[ωB97M-V/C-PCM//B3LYP-D4] oxidation by aqueous HO2⁻ of the Si–H bond in silicon modeled as a SiH(SiH3)(OH)–H cluster, 3 extra explicit H2O, [etchant] = 1 M, multistep oxidation pathway (remark: this method missed its lab check; probably too high, as this functional overestimates saddles with a long O-O bond): Gibbs energy barrier at 25 °C (largest rise from the reactants or any minimum reached first) = 59.8 kJ/mol, log10 of the Eyring rate per bond in s⁻¹ (25 °C, 1 mol/L of etchant) = 2.3
[r²SCAN] Ni at the Mo(110)/TiN(001) coincidence interface, one solute atom per 0.84 nm², with TiN strained -1.9% and -4.1% to fit a 12:10 surface-cell match at 26.2° rotation (remark: this method missed its lab check; an idealized interface, with no sites tried inside the TiN; the fracture surfaces are metastable): Rice-Wang change in the work of separation per solute atom (negative if embrittling) (solute on the TiN fracture surface) = 3.14 eV, change in the work of separation per area (solute on the TiN fracture surface) = 0.60 J/m²
[r2SCAN-D4//ωB97X-D3(BJ)] gas-phase dissociative ionization e⁻ + As(iPr)3 → As(iPr)2 + iPr⁺ + 2 e⁻ (remark: not checked against measurements): thermochemical threshold energy at 0 K = 9.57 eV
[PBEsol ΔSCF on r2SCAN+rVV10 geometries] bare GaN (10-10) substrate, C atom (in C5HF6O2; bonded to O and 2 C, and to N of the surface) of reacted hexafluoroacetylacetone (enol) (split into C5HF6O2 (on Ga and N) and H (on N)), 1.01 nm⁻² coverage (remark: its lab check passed, but had no case like this; other products may be lower): core-level C 1s binding energy (from the vacuum level of the adsorbate-free surface, calibrated to one measured line) = 292.61 eV